compound  symmetry  theory  KNbO3–NaNbO3 mixing energy (Pm-3m endmembers as reference) [meV per atom]
KNaNb2O6 (KNN)  P4/mmm, No. 123  DFT-PBEsol  0.976